Simulation summary

We ran LAK on r²SCAN geometries on a Zn atom (bonded to 4 O; 3.58 Å from the defect) at an O vacancy holding one H (charge +1; as H on metal; the missing O was bonded to 1 Ga and 2 Zn; nearest metals Ga at 1.8 Å, Zn at 1.9 Å, Zn at 2.4 Å, Zn at 3.3 Å and Zn at 3.4 Å) in Ga-Zn-O in the amorphous phase (Ga:Zn at. ratio 1:2) (remark: such values missed their lab check; a learned potential made the glass) and found that its C_Q(⁶⁷Zn) is -24.4 MHz.
We ran DFT (r2SCAN) on a Zn atom (bonded to 4 O; 3.32 Å from the defect) at interstitial H (charge -1; as H on metal; nearest metals Ga at 1.6 Å, Zn at 2.1 Å, Ga at 2.9 Å, Zn at 3.0 Å and Zn at 3.3 Å) in Ga-Zn-O in the amorphous phase (Ga:Zn at. ratio 1:1) (remark: such values missed their lab check; a learned potential made the glass; usually not the lowest form at this charge) and found that its C_Q(⁶⁷Zn) is 9.2 MHz and its asymmetry η_Q of the quadrupole coupling tensor is 0.62.
When a Zn atom (bonded to 4 O at 1.95 to 2.01 Å) (the lower in coupling of 2 such) in amorphous In-Zn oxide (In:Zn = 1:3) (defect-free, quenched sample 5) is calculated with HSE06 on r²SCAN geometries (remark: such values missed their lab check; a learned potential made the glass), the C_Q(⁶⁷Zn) is 13.0 MHz.
We ran DFT (r2SCAN) on a Zn atom (bonded to 4 O; 3.90 Å from the defect) at interstitial H (charge -1; as H on metal; nearest metals Zn at 1.6 Å, Zn at 1.7 Å, Zn at 2.4 Å, Zn at 2.4 Å and Zn at 3.0 Å) in Ga-Zn-O in the amorphous phase (Ga:Zn at. ratio 1:5) (remark: such values missed their lab check; a learned potential made the glass; usually not the lowest form at this charge) and found that its C_Q(⁶⁷Zn) is -18.7 MHz and its asymmetry η_Q of the quadrupole coupling tensor is 0.80.
We ran HSE06 on r²SCAN geometries on a Zn atom (bonded to 4 O at 1.94 to 2.10 Å) in amorphous In-Ga-Zn oxide (In:Ga:Zn = 1:3:6) (defect-free, quenched sample 6) (remark: such values missed their lab check; a learned potential made the glass; the sign means little, as η is near 1) and found that its C_Q(⁶⁷Zn) is -15.0 MHz.
We ran LAK on r²SCAN geometries on a Zn atom (with a share of the trapped electrons; neighbours O at 1.90, 1.94 and 1.99 Å; nearest metal In at 2.54 Å; 2.31 Å from the defect) at interstitial H (charge -1; as a hydroxyl; nearest metals Zn at 2.3 Å, Zn at 2.5 Å, In at 2.6 Å, In at 2.6 Å and In at 2.8 Å) in amorphous In-Zn oxide (In:Zn = 1:2) (remark: such values missed their lab check; a learned potential made the glass; it may ionize in a larger cell; metals trap two of the electrons, and in HSE06 such forms are almost never as stable as charge +1; includes a lasting rearrangement of the glass) and found that its C_Q(⁶⁷Zn) is -13.0 MHz and its asymmetry η_Q of the quadrupole coupling tensor is 0.59.
When a Zn atom (bonded to 4 O; 2.96 Å from the defect) at an O vacancy holding one H (charge -1; as H on metal; the missing O was bonded to 2 Ga and 1 Zn; nearest metals Ga at 1.4 Å, Zn at 1.9 Å, Ga at 2.3 Å, Ga at 3.0 Å and Zn at 3.4 Å) in a-InGaZnO4 is calculated with LAK on r²SCAN geometries (remark: such values missed their lab check; a learned potential made the glass; it may ionize in a larger cell; metals trap two of the electrons, and in HSE06 such forms are almost never as stable as charge +1), the C_Q(⁶⁷Zn) is 18.9 MHz.
We ran LAK on r²SCAN geometries on a Zn atom (bonded to 4 O; 2.77 Å from the defect) at interstitial H (charge -1; as H on metal; nearest metals Zn at 1.7 Å, Zn at 1.9 Å, Zn at 2.5 Å, Zn at 2.8 Å and Zn at 3.1 Å) in amorphous mixed oxide of indium, gallium and zinc in the atomic proportions 2:1:3 (remark: such values missed their lab check; a learned potential made the glass; usually not the lowest form at this charge; includes a lasting rearrangement of the glass) and found that its C_Q(⁶⁷Zn) is -21.7 MHz.
When a Zn atom (neighbours O at 1.88, 1.89 and 1.95 Å; nearest metal Ga at 2.95 Å; 2.3 Å from the defect) at an O vacancy (charge +2; the missing O was bonded to 1 Ga and 3 Zn; nearest metals Zn at 2.2 Å, Zn at 2.3 Å, Zn at 2.3 Å, Ga at 2.7 Å and Zn at 3.2 Å) in amorphous mixed oxide of indium, gallium and zinc in the atomic proportions 1:1:2 is calculated with HSE06 on r²SCAN geometries (remark: such values missed their lab check; a learned potential made the glass), the C_Q(⁶⁷Zn) is 53.9 MHz and the asymmetry η_Q of the quadrupole coupling tensor is 0.18.